First-principles data

AlN, Mn_i center, direction-averaged, defect charge +1, carrier-phonon scattering not included | HSE06 (partly with r2SCAN force constants) + T-matrix and Boltzmann transport (remark: the same calculation in r2SCAN missed its lab check on dopants that give free carriers; the defect's scattering is probably a little low) | lattice contribution to the thermal conductivity at 300 K with 1 × 10¹⁷ defects per cm³: 340 W/(m K) | phononic thermal conductivity at 300 K with 1 × 10¹⁸ defects per cubic centimeter: 336 W/(m K) | kL (300 K, defect conc. 1e19 cm⁻³): 306 W/(m K) | 300 K lattice thermal conductivity at a defect density of 1E20 cm-3: 181 W/(m K) | lattice thermal conductivity at 300 K for a defect concentration of 1 × 10²¹ cm⁻³: 59.9 W/(m K)
amorphous InGaZnO4 of low density (4.75 g/cm³), O atom (neighbours Ga at 1.84 Å (which has 4 O), In at 2.12 Å (5 O), In at 2.13 Å (6 O)), defect-free, quenched sample 3, 1 eV broadening, energy scale calibrated to ZnO's measured peak | LAK with a full core hole on r2SCAN geometries (remark: not checked against measurements; a learned potential made the glass) | O K-edge XANES peak height (absolute cross section, peak 1 of 2): 0.98 Mb | absolute height of the 2nd of 2 peaks in the oxygen K-edge absorption spectrum: 0.80 Mb
clean (110) surface of tungsten, surface W atom (bonded to H and 10 W, and to Si of the adsorbate; 0.1 Å above the adsorbate-free surface's top heavy atom; one of 4 alike) beside reacted Si2H6 (split into 2 × SiH3 (on W)), adsorbate coverage of 0.88 per nm² | PBEsol ΔSCF on r2SCAN+rVV10 geometries (remark: its lab check passed, but had no case like this; other products may be lower) | BE(W 4f7/2) relative to the Fermi edge with single-line experimental calibration: 31.09 eV | XPS chemical shift of W 4f7/2 from the substrate component: -0.30 eV
a Si vacancy near the interface of SiO2 on 4H-SiC(11-20), 6.8 Å into the 4H-SiC from interface 2, at a site bonded to 4 C | HSE06 (remark: one site in one model; the defect moves or rebonds away from this site; this method missed its lab check) | C-13 isotropic hyperfine constant (A_iso) on the maximum-spin atom, charge state 0: 62.1 MHz